DFT results

crystal & case & method & remark & transition level above valence band of Si (0/-1) [eV] \\
\hline
a Si dangling bond (backed by three O) with added S near the interface of SiO2 on Si(110) & 4.3 Å into the amorphous SiO2 from interface 2 & HSE06 & one site in one model; a lower structure may be missing; this method missed its lab check & 0.66 \\